RuIrCu intermetallic, (101)-oriented film, approximately 10 Å thick by v2-sregTM => WF 4.76 eV
Pt3In intermetallic (I4/mmm, #139), (100) slab, slab thickness = 4.1 Å by HSE06 => WF 4.97 eV